First-principles data

When trigonal K₂BaMgP₂O₈ in P-3m1 is calculated with PBEsol, the B_0 is 82 GPa.

When rhombohedral In₂SbBi in R3m is calculated with PBEsol+D3 (remark: without LO-TO splitting), the highest Γ-point phonon frequency is 177 cm-1.